First-principles data

Crystal; Symmetry; System; Functional; Remark; Result
Na2Ti3O7-type Li2Ti3O7; -; indium atom occupying a titanium lattice site (site 3 of 3), 1 in 12; r2SCAN; -; "total magnetization of the cell 1 μB; highest spin magnetic moment among all atomic sites 0.697 μB"
rhombohedral LaPdAuAg(11-20); R3m; 6.9 Å film; r2SCAN; -; DOS within ~0.2 eV of E_F 0.457 states/eV per atom
Co3Pt4Cu; P4/mmm; (110) surface, 7.6 Å film; HSE06; doubtful: the cells may be in different spin or electronic states, so their differences needn't come from the stated change; net spin moment 1.07 μB/atom
hexagonal Bi2Si3O9; P63/m; iron atom occupying a silicon lattice site, 1 in 6; HSEsol; -; "calculated largest gap near E_F 1.825 eV; calculated E_LUMO − E_HOMO 1.504 eV; total magnetization of the cell 4 μB; highest spin magnetic moment among all atomic sites 3.427 μB"
MgSiO3 ilmenite; -; gallium atom occupying a magnesium lattice site, 1 in 14; PBEsol; doubtful: the cell isn't fully relaxed; substitution energy 4.83 eV
Al5As2Sb3; R3m; (11-20) surface, 6.3 Å film; LDA; -; E_vac − E_CBM 5.03 eV
orthorhombic HfWSi; Pnma; bismuth atom occupying a silicon lattice site, 1 in 8; r2SCAN+rVV10; -; DOS within ~0.4 eV of E_F 0.423 states/eV per atom
monoclinic Mg2Pd3Zn4(100); C2/m; 8.3 Å film; EV93; -; work function φ 3.34 eV